Computed values

Task: estimate the rev-vdW-DF2 result for CH3 adsorbed on the N-precovered Al-terminated θ-CuAl2(001) surface (8.2 N atoms/nm²) (surface cell area 1.46 nm²) (remark: the surface itself rearranges; the search may have missed a lower arrangement of the layer; may include a further rebuilding of the surface).
Answer: shortest adsorbate-to-substrate C–Al bond distance 2.10 Å and maximum C–H bond distance in the adsorbate 1.11 Å

Q: What does rev-vdW-DF2 give for CH3CCHN(CH3)CH3 adsorbed on the Al/Ni termination of NiAl(110)?
A: The shortest adsorbate-to-substrate C–Al bond distance is 2.02 Å, the shortest adsorbate-to-substrate C–Ni bond distance is 2.08 Å, the shortest adsorbate-to-substrate N–Al bond distance is 2.07 Å, the d_max(C-C) within the adsorbate is 1.52 Å and the maximum C–N bond distance in the adsorbate is 1.49 Å.

Q: What does rev-vdW-DF2 give for CH3C(CH)OH adsorbed on the Al-terminated RuAl(100) surface (remark: some starts fell apart, so it may be short-lived)?
A: The shortest adsorbate-to-substrate C–Al bond distance is 2.01 Å, the shortest adsorbate-to-substrate O–Al bond distance is 2.00 Å, the maximum C–H bond distance in the adsorbate is 1.11 Å, the d_max(C-C) within the adsorbate is 1.49 Å, the C–O bond length in the adsorbate is 1.45 Å and the O–H bond length in the adsorbate is 0.98 Å.

Q: What does rev-vdW-DF2 give for CH2CCH adsorbed on the Al/Sc termination of Al3Sc(111)?
A: The shortest adsorbate-to-substrate C–Al bond distance is 1.99 Å, the shortest adsorbate-to-substrate C–Sc bond distance is 2.28 Å, the C–H bond length in the adsorbate is 1.10 Å and the d_max(C-C) within the adsorbate is 1.46 Å.